{"compound": "Y2Rh3Ge", "space_group": "R-3m", "system": "r2SCAN structure", "method": "r²SCAN + Boltzmann transport with a constant relaxation time", "remark": "this method missed its lab check on Hall coefficients for a constant mean free path; so anisotropic that a polycrystal's value can lie far from the mean", "low-field ordinary Hall constant at 295 K for a field applied along the a direction (positive if hole-like) [×10⁻¹⁰ m³/C]": -1.50, "weak-field ordinary Hall constant at 295 K for a c-axis field (positive if hole-like) [×10⁻¹⁰ m³/C]": 3.08, "orientation-averaged normal Hall coefficient at 295 K (low field, negative for n-type conduction) [×10⁻¹⁰ m³/C]": 0.027}
{"compound": "antiperovskite CInLa3", "system": "at the r2SCAN equilibrium geometry", "method": "r²SCAN + Boltzmann transport with a constant mean free path", "remark": "this method missed its lab check; the bands' parts of the mean Hall coefficient nearly cancel, so unequal scattering could change even its sign", "weak-field ordinary Hall coefficient at 295 K [×10⁻¹⁰ m³/C]": 5.72}
{"compound": "B2 ScAl", "space_group": "Pm-3m", "system": "r2SCAN structure", "method": "PBEsol + Boltzmann transport with a constant relaxation time", "remark": "the same calculation in r2SCAN missed its lab check on Hall coefficients for a constant mean free path", "weak-field ordinary Hall coefficient at 295 K [×10⁻¹⁰ m³/C]": -3.35}
{"compound": "LaMg2Ni", "space_group": "Cmcm, orthorhombic", "system": "DFT-r2SCAN optimised structure, a_0 < c_0 < b_0", "method": "PBEsol + Boltzmann transport with a constant relaxation time", "remark": "the same calculation in r2SCAN missed its lab check on Hall coefficients for a constant mean free path; a component's sign depends on the scattering that is assumed; so anisotropic that a polycrystal's value can lie far from the mean", "low-field ordinary Hall constant at 295 K for a field applied along the a direction (positive if hole-like) [×10⁻¹⁰ m³/C]": 8.26, "initial slope dρ_H/dB of the ordinary Hall resistivity for B ∥ b at 295 K (negative if electron-like) [×10⁻¹⁰ m³/C]": -1.41, "weak-field ordinary Hall constant at 295 K for a c-axis field (positive if hole-like) [×10⁻¹⁰ m³/C]": -7.78, "orientation-averaged normal Hall coefficient at 295 K (low field, negative for n-type conduction) [×10⁻¹⁰ m³/C]": -0.309}
{"compound": "Y2Zn17", "space_group": "R-3m", "system": "r2SCAN structure", "method": "HSE06 + Boltzmann transport with a constant relaxation time", "remark": "the same calculation in r2SCAN missed its lab check on Hall coefficients for a constant mean free path; the mean Hall coefficient's sign depends on the scattering that is assumed; may not be converged", "low-field ordinary Hall constant at 295 K for a field applied along the a direction (positive if hole-like) [×10⁻¹⁰ m³/C]": -1.21, "weak-field ordinary Hall constant at 295 K for a c-axis field (positive if hole-like) [×10⁻¹⁰ m³/C]": 0.662, "orientation-averaged normal Hall coefficient at 295 K (low field, negative for n-type conduction) [×10⁻¹⁰ m³/C]": -0.585}
{"compound": "Y3Rh3Ga8", "space_group": "Immm", "system": "r2SCAN structure, axes a < b < c", "method": "r²SCAN + spin-orbit coupling + Boltzmann transport with a constant relaxation time", "remark": "the same calculation in r2SCAN missed its lab check on Hall coefficients for a constant mean free path; the mean Hall coefficient's sign depends on the scattering that is assumed", "low-field ordinary Hall constant at 295 K for a field applied along the a direction (positive if hole-like) [×10⁻¹⁰ m³/C]": -6.25, "initial slope dρ_H/dB of the ordinary Hall resistivity for B ∥ b at 295 K (negative if electron-like) [×10⁻¹⁰ m³/C]": -1.53, "weak-field ordinary Hall constant at 295 K for a c-axis field (positive if hole-like) [×10⁻¹⁰ m³/C]": 0.388, "orientation-averaged normal Hall coefficient at 295 K (low field, negative for n-type conduction) [×10⁻¹⁰ m³/C]": -2.47}
{"compound": "Ca2Hg", "space_group": "Pnma, orthorhombic", "system": "at the r2SCAN equilibrium geometry, lattice constants ordered b < a < c", "method": "r²SCAN + Boltzmann transport with a constant relaxation time", "remark": "this method missed its lab check on Hall coefficients for a constant mean free path; so anisotropic that a polycrystal's value can lie far from the mean", "low-field ordinary Hall constant at 295 K for a field applied along the a direction (positive if hole-like) [×10⁻¹⁰ m³/C]": -7.70, "initial slope dρ_H/dB of the ordinary Hall resistivity for B ∥ b at 295 K (negative if electron-like) [×10⁻¹⁰ m³/C]": -12.2, "weak-field ordinary Hall constant at 295 K for a c-axis field (positive if hole-like) [×10⁻¹⁰ m³/C]": -6.82, "orientation-averaged normal Hall coefficient at 295 K (low field, negative for n-type conduction) [×10⁻¹⁰ m³/C]": -8.89}
{"compound": "InPd2", "space_group": "Pnma, orthorhombic", "system": "at the r2SCAN equilibrium geometry, lattice constants ordered b < a < c", "method": "HSE06 + Boltzmann transport with a constant mean free path", "remark": "the same calculation in r2SCAN missed its lab check; the mean Hall coefficient's sign depends on the scattering that is assumed; so anisotropic that a polycrystal's value can lie far from the mean", "low-field ordinary Hall constant at 295 K for a field applied along the a direction (positive if hole-like) [×10⁻¹⁰ m³/C]": 0.951, "initial slope dρ_H/dB of the ordinary Hall resistivity for B ∥ b at 295 K (negative if electron-like) [×10⁻¹⁰ m³/C]": -2.84, "weak-field ordinary Hall constant at 295 K for a c-axis field (positive if hole-like) [×10⁻¹⁰ m³/C]": 1.40, "orientation-averaged normal Hall coefficient at 295 K (low field, negative for n-type conduction) [×10⁻¹⁰ m³/C]": -0.162}
{"compound": "B2Rh3Y", "space_group": "P6/mmm, hexagonal", "system": "at the r2SCAN equilibrium geometry", "method": "r²SCAN + spin-orbit coupling + Boltzmann transport with a constant relaxation time", "remark": "the same calculation in r2SCAN missed its lab check on Hall coefficients for a constant mean free path; a component's sign depends on the scattering that is assumed; so anisotropic that a polycrystal's value can lie far from the mean", "low-field ordinary Hall constant at 295 K for a field applied along the a direction (positive if hole-like) [×10⁻¹⁰ m³/C]": 1.62, "weak-field ordinary Hall constant at 295 K for a c-axis field (positive if hole-like) [×10⁻¹⁰ m³/C]": -1.89, "orientation-averaged normal Hall coefficient at 295 K (low field, negative for n-type conduction) [×10⁻¹⁰ m³/C]": 0.453}
{"compound": "InS2Ta", "space_group": "P6_3/mmc, hexagonal", "system": "at the r2SCAN equilibrium geometry", "method": "HSE06 + Boltzmann transport with a constant relaxation time", "remark": "the same calculation in r2SCAN missed its lab check on Hall coefficients for a constant mean free path; without dispersion, so weakly bound layers or chains may lie too far apart; so anisotropic that a polycrystal's value can lie far from the mean", "low-field ordinary Hall constant at 295 K for a field applied along the a direction (positive if hole-like) [×10⁻¹⁰ m³/C]": 1.31, "weak-field ordinary Hall constant at 295 K for a c-axis field (positive if hole-like) [×10⁻¹⁰ m³/C]": -2.54, "orientation-averaged normal Hall coefficient at 295 K (low field, negative for n-type conduction) [×10⁻¹⁰ m³/C]": 0.030}
{"compound": "LuPtGe", "space_group": "Pnma", "system": "r2SCAN structure, axes b < a < c", "method": "r²SCAN + Boltzmann transport with a constant mean free path", "remark": "this method missed its lab check; so anisotropic that a polycrystal's value can lie far from the mean", "low-field ordinary Hall constant at 295 K for a field applied along the a direction (positive if hole-like) [×10⁻¹⁰ m³/C]": 3.27, "initial slope dρ_H/dB of the ordinary Hall resistivity for B ∥ b at 295 K (negative if electron-like) [×10⁻¹⁰ m³/C]": 1.11, "weak-field ordinary Hall constant at 295 K for a c-axis field (positive if hole-like) [×10⁻¹⁰ m³/C]": 2.22, "orientation-averaged normal Hall coefficient at 295 K (low field, negative for n-type conduction) [×10⁻¹⁰ m³/C]": 2.20}
{"compound": "AlLaSi2", "space_group": "P-3m1, trigonal", "system": "at the r2SCAN equilibrium geometry", "method": "LAK + Boltzmann transport with a constant relaxation time", "remark": "the same calculation in r2SCAN missed its lab check on Hall coefficients for a constant mean free path; so anisotropic that a polycrystal's value can lie far from the mean", "low-field ordinary Hall constant at 295 K for a field applied along the a direction (positive if hole-like) [×10⁻¹⁰ m³/C]": -0.882, "weak-field ordinary Hall constant at 295 K for a c-axis field (positive if hole-like) [×10⁻¹⁰ m³/C]": -5.57, "orientation-averaged normal Hall coefficient at 295 K (low field, negative for n-type conduction) [×10⁻¹⁰ m³/C]": -2.44}
{"compound": "Li2AuGa", "space_group": "F-43m", "system": "r2SCAN structure", "method": "r²SCAN + Boltzmann transport with a constant mean free path", "remark": "this method missed its lab check", "weak-field ordinary Hall coefficient at 295 K [×10⁻¹⁰ m³/C]": 0.543}
{"compound": "BaRu3Sn6", "space_group": "Cmcm, orthorhombic", "system": "geometry optimized at the r²SCAN level, axis convention c < a < b", "method": "r²SCAN + spin-orbit coupling + Boltzmann transport with a constant relaxation time", "remark": "the same calculation in r2SCAN missed its lab check on Hall coefficients for a constant mean free path; so anisotropic that a polycrystal's value can lie far from the mean", "low-field ordinary Hall constant at 295 K for a field applied along the a direction (positive if hole-like) [×10⁻¹⁰ m³/C]": -7.70, "initial slope dρ_H/dB of the ordinary Hall resistivity for B ∥ b at 295 K (negative if electron-like) [×10⁻¹⁰ m³/C]": 9.40, "weak-field ordinary Hall constant at 295 K for a c-axis field (positive if hole-like) [×10⁻¹⁰ m³/C]": 32.7, "orientation-averaged normal Hall coefficient at 295 K (low field, negative for n-type conduction) [×10⁻¹⁰ m³/C]": 11.5}
{"compound": "CrP2", "space_group": "C2/m, monoclinic", "system": "crystal structure from r²SCAN, cell edges b, c, a in order of increasing length", "method": "r²SCAN + Boltzmann transport with a constant relaxation time", "remark": "this method missed its lab check on Hall coefficients for a constant mean free path; a component's sign depends on the scattering that is assumed; so anisotropic that a polycrystal's value can lie far from the mean", "orientation-averaged normal Hall coefficient at 295 K (low field, negative for n-type conduction) [×10⁻¹⁰ m³/C]": -6.29}
{"compound": "Ge3Hf5", "space_group": "P6_3/mcm, hexagonal", "system": "at the r2SCAN equilibrium geometry", "method": "HSE06 + Boltzmann transport with a constant relaxation time", "remark": "the same calculation in r2SCAN missed its lab check on Hall coefficients for a constant mean free path", "low-field ordinary Hall constant at 295 K for a field applied along the a direction (positive if hole-like) [×10⁻¹⁰ m³/C]": -1.25, "weak-field ordinary Hall constant at 295 K for a c-axis field (positive if hole-like) [×10⁻¹⁰ m³/C]": 12.3, "orientation-averaged normal Hall coefficient at 295 K (low field, negative for n-type conduction) [×10⁻¹⁰ m³/C]": 3.28}
{"compound": "BaIn2Ir", "space_group": "Cmcm, orthorhombic", "system": "DFT-r2SCAN optimised structure, a_0 < c_0 < b_0", "method": "HSE06 + Boltzmann transport with a constant mean free path", "remark": "the same calculation in r2SCAN missed its lab check; a component's sign depends on the scattering that is assumed; so anisotropic that a polycrystal's value can lie far from the mean", "low-field ordinary Hall constant at 295 K for a field applied along the a direction (positive if hole-like) [×10⁻¹⁰ m³/C]": -1.64, "initial slope dρ_H/dB of the ordinary Hall resistivity for B ∥ b at 295 K (negative if electron-like) [×10⁻¹⁰ m³/C]": 1.62, "weak-field ordinary Hall constant at 295 K for a c-axis field (positive if hole-like) [×10⁻¹⁰ m³/C]": 3.65, "orientation-averaged normal Hall coefficient at 295 K (low field, negative for n-type conduction) [×10⁻¹⁰ m³/C]": 1.21}
{"compound": "In3Pd5", "space_group": "Pbam, orthorhombic", "system": "geometry optimized at the r²SCAN level, axis convention c < a < b", "method": "PBEsol + Boltzmann transport with a constant relaxation time", "remark": "the same calculation in r2SCAN missed its lab check on Hall coefficients for a constant mean free path; the mean Hall coefficient's sign depends on the scattering that is assumed", "low-field ordinary Hall constant at 295 K for a field applied along the a direction (positive if hole-like) [×10⁻¹⁰ m³/C]": 0.103, "initial slope dρ_H/dB of the ordinary Hall resistivity for B ∥ b at 295 K (negative if electron-like) [×10⁻¹⁰ m³/C]": -0.077, "weak-field ordinary Hall constant at 295 K for a c-axis field (positive if hole-like) [×10⁻¹⁰ m³/C]": 1.03, "orientation-averaged normal Hall coefficient at 295 K (low field, negative for n-type conduction) [×10⁻¹⁰ m³/C]": 0.353}
{"compound": "TaFeP", "space_group": "Pnma", "system": "r2SCAN structure, axes b < a < c", "method": "PBEsol + Boltzmann transport with a constant relaxation time", "remark": "the same calculation in r2SCAN missed its lab check on Hall coefficients for a constant mean free path", "low-field ordinary Hall constant at 295 K for a field applied along the a direction (positive if hole-like) [×10⁻¹⁰ m³/C]": -8.77, "initial slope dρ_H/dB of the ordinary Hall resistivity for B ∥ b at 295 K (negative if electron-like) [×10⁻¹⁰ m³/C]": -0.510, "weak-field ordinary Hall constant at 295 K for a c-axis field (positive if hole-like) [×10⁻¹⁰ m³/C]": -15.2, "orientation-averaged normal Hall coefficient at 295 K (low field, negative for n-type conduction) [×10⁻¹⁰ m³/C]": -8.17}
{"compound": "IrTe2", "space_group": "C2/m", "system": "r2SCAN structure, axes b < c < a", "method": "r²SCAN + spin-orbit coupling + Boltzmann transport with a constant relaxation time", "remark": "the same calculation in r2SCAN missed its lab check on Hall coefficients for a constant mean free path; so anisotropic that a polycrystal's value can lie far from the mean", "orientation-averaged normal Hall coefficient at 295 K (low field, negative for n-type conduction) [×10⁻¹⁰ m³/C]": -2.93}
{"compound": "B2GeMg2Rh5", "space_group": "P4/mbm, tetragonal", "system": "at the r2SCAN equilibrium geometry", "method": "r²SCAN + spin-orbit coupling + Boltzmann transport with a constant relaxation time", "remark": "the same calculation in r2SCAN missed its lab check on Hall coefficients for a constant mean free path", "low-field ordinary Hall constant at 295 K for a field applied along the a direction (positive if hole-like) [×10⁻¹⁰ m³/C]": 11.1, "weak-field ordinary Hall constant at 295 K for a c-axis field (positive if hole-like) [×10⁻¹⁰ m³/C]": 7.92, "orientation-averaged normal Hall coefficient at 295 K (low field, negative for n-type conduction) [×10⁻¹⁰ m³/C]": 10.1}
{"compound": "C2NiY", "space_group": "Amm2, orthorhombic", "system": "crystal structure from r²SCAN, cell edges a, b, c in order of increasing length", "method": "r²SCAN + Boltzmann transport with a constant relaxation time", "remark": "this method missed its lab check on Hall coefficients for a constant mean free path; the lattice has imaginary phonons at 295 K in one or more functionals; a component's sign depends on the scattering that is assumed; so anisotropic that a polycrystal's value can lie far from the mean", "low-field ordinary Hall constant at 295 K for a field applied along the a direction (positive if hole-like) [×10⁻¹⁰ m³/C]": 31.4, "initial slope dρ_H/dB of the ordinary Hall resistivity for B ∥ b at 295 K (negative if electron-like) [×10⁻¹⁰ m³/C]": 0.374, "weak-field ordinary Hall constant at 295 K for a c-axis field (positive if hole-like) [×10⁻¹⁰ m³/C]": 0.866, "orientation-averaged normal Hall coefficient at 295 K (low field, negative for n-type conduction) [×10⁻¹⁰ m³/C]": 10.9}
{"compound": "RhPb2", "space_group": "I4/mcm", "system": "r2SCAN structure", "method": "HSE06 + Boltzmann transport with a constant relaxation time", "remark": "the same calculation in r2SCAN missed its lab check on Hall coefficients for a constant mean free path; the mean Hall coefficient's sign depends on the scattering that is assumed", "low-field ordinary Hall constant at 295 K for a field applied along the a direction (positive if hole-like) [×10⁻¹⁰ m³/C]": 2.47, "weak-field ordinary Hall constant at 295 K for a c-axis field (positive if hole-like) [×10⁻¹⁰ m³/C]": -1.58, "orientation-averaged normal Hall coefficient at 295 K (low field, negative for n-type conduction) [×10⁻¹⁰ m³/C]": 1.12}
{"compound": "CoHf2P", "space_group": "P2_1/m, monoclinic", "system": "lattice parameters b < a < c", "method": "r²SCAN + Boltzmann transport with electron-phonon scattering", "remark": "this method missed its lab check on Hall coefficients for a constant mean free path", "orientation-averaged normal Hall coefficient at 295 K (low field, negative for n-type conduction) [×10⁻¹⁰ m³/C]": 0.492, "phonon-limited μ_H at 295 K (from directional averages) [cm²/(V s)]": 1.1}